Calculated properties

Crystal  Space group  Case  Theory  Remark  Result
tetradymite-type Sb$_{2}$SeTe$_{2}$  -  ultrathin sheet, 2 monolayers  r²SCAN+D3(BJ)  -  EA 4.25 eV
AlIn$_{5}$PAs$_{5}$  P1, #1  -  WC  -  calculated E$_{LUMO}$ − E$_{HOMO}$ 0.028 eV
RhGe(100) surface  Pnma, #62  thickness t = 11.3 Å  DFT (PBEsol)  -  surface energy per unit area 2.25 J m⁻²
4H-Ge  P63/mmc  neutral Ge vacancy (site 2 of 2), 72-atom cell  r²SCAN+rVV10  -  calculated E$_{LUMO}$ − E$_{HOMO}$ 0.000 eV
Al$_{2}$In$_{3}$P$_{5}$  Imm2, #44  -  DFT-LDA  -  atomic volume 22.8 Å3/atom
InScO$_{3}$  R32, #155  neutral Sc interstitial (Sc$_{i}$), pure-element reservoirs, 40-atom supercell  DFT (PBEsol)  -  formation enthalpy 1.15 eV
CrB-type NiZr(010) surface  -  thickness t = 20.0 Å  DFT (PBE)  -  average nearest-neighbor distance 2.647 Å; distance between the top and bottom atomic planes of the slab 17.64 Å; minimum distance between any two atoms 2.600 Å
SnHf$_{2}$S$_{6}$  -  ultrathin sheet  DFT (r2SCAN)  -  EA 5.38 eV
Zn$_{3}$Cd$_{2}$MgO$_{6}$  Cm, #8  -  PET-OMat-S (machine-learned potential)  -  bulk elastic modulus 111 GPa
SnInAg(11$\bar{2}$0) surface  P3m1, #156  thickness t = 8.5 Å  PBE+SOC  -  average DOS within approximately ±0.2 eV of the Fermi level 0.521 states/eV per atom
B$_{13}$C$_{2}$  R$\bar{3}$m, #166  neutral C antisite on the B site (C$_{B}$) (next to 5 B and 1 C), 30 atoms/cell  DFT (r2SCAN)  -  average displacement of first-nearest-neighbor atoms away from the defect site -0.014 Å; largest displacement of a host atom 0.116 Å
rutile GeO$_{2}$(100) surface  P4$_{2}$/mnm, #136  thickness t = 8.9 Å  WC  doubtful: it includes the strain energy of another functional's geometry  surface energy per unit area 1.01 J m⁻²
IrTiO$_{4}$(100) surface  I$\bar{4}$m2, #119  thickness t = 5.8 Å  DFT (PBE)  -  average DOS within approximately ±0.2 eV of the Fermi level 0.501 states/eV per atom
FeNbO4  Cmmm  (010) surface, 13.4 Å film  SevenNet-0 (machine-learned potential)  not the ground state  surface energy per unit area 0.32 J m⁻²
ZrPtGe2  Pmn21  -  r²SCAN+SOC  doubtful: it includes the strain energy of another functional's geometry  formation enthalpy -0.57 eV/atom
TiP(11$\bar{2}$0) surface  P6$_{3}$/mmc, #194  thickness t = 5.2 Å  DFT (PBEsol)  -  WF 4.40 eV
AlCuRu(110) surface  F$\bar{4}$3m, #216  thickness t = 4.0 Å  DFT (r2SCAN)  -  average nearest-neighbor distance 2.422 Å; distance between the top and bottom atomic planes of the slab 2.862 Å; minimum distance between any two atoms 2.390 Å
ZrTiSi4  Pmmn  (010) surface, 5.4 Å film  DFT-LDA  -  surface energy per unit area 1.98 J m⁻²
MoWS$_{4}$  P$\bar{6}$m2, #187  Sb-for-Mo substitution (Sb$_{Mo}$), 1/4 substitution  PET-OMat-S+D3(BJ) (machine-learned potential)  -  energy of substitution 5.35 eV
WMoO6  Pm  sheet, 1 layer  DFT (PBE)  -  hole effective mass (harmonic mean over directions) 1.185 m0
W$_{2}$B  I4/mcm, #140  vanadium-for-W substitution, 1/16 substitution  DFT (PBEsol)  -  energy of substitution -0.71 eV
VZrN$_{2}$  P$\bar{3}$m1, #164  Nb-for-Zr substitution (Nb$_{Zr}$), -4.5% biaxial strain in the (0001) plane (indexed on the ordered cell), 1 in 9  DFT (PBEsol)  -  a 2.804 Å; unit cell dimension c 5.655 Å; doped-site bond distance d$_{avg}$, averaged over the 6 nearest neighbours 2.250 Å; volumetric strain based on volume per atom -0.251 %
In2PBi  R3m  (11-20) surface, 6.6 Å film  DFT (PBE)  -  surface energy per unit area 0.34 J m⁻²
SnHfO$_{4}$  Cmmm, #65  neutral Hf antisite on the Sn site (Hf$_{Sn}$), biaxial ε$_{∥}$ = +1.6% on (100) ≡ {110}_tet, 24 atoms/cell  DFT (PBE)  -  average displacement of first-nearest-neighbor atoms away from the defect site -0.005 Å; largest displacement of a host atom 0.010 Å